| crystal | case | method | remark | Hf 4f7/2 core-level shift with respect to the substrate line [eV] |
|---|---|---|---|---|
| bare (-111) surface of monoclinic HfO2 | surface Hf atom (bonded to 6 O, and to N of the adsorbate; 1.1 Å below the adsorbate-free surface's top heavy atom) beside intact adsorbed NH3, coverage 0.76 per nm² | PBEsol ΔSCF on r2SCAN+rVV10 geometries | its lab check passed, but had no case like this; less sure for a transition metal in a compound | 0.23 |